Compound, Symmetry, Theory, CBM effective mass [m_0]
ordered Hg0.25Zn0.75S0.5Se0.5, P3m1, GGA-PBEsol, 0.08